First-principles data

| formula | theory | remark | reaction energy at infinite separation of the adsorbed species [eV] |
|---|---|---|---|
| the reaction CHCHCHCC* → CCHCHCC* + H* on Ru(10-11) | optB88-vdW//rev-vdW-DF2 | not checked against measurements | -0.23 |